Computed values

* bare RuAl(110), ordered monolayer of the phosphonic acid C2H7O3P (R-PO(OH)2 → RPO3H* + ½ H2, R = ethyl): BEEF-vdW on rev-vdW-DF2 geometries (remark: not checked against measurements; r2SCAN+rVV10's magnetism here may be an artefact; a small difference, which magnifies errors) incremental reaction energy per added molecule (3.19 → 3.99 nm⁻², negative if exothermic) -1.2 eV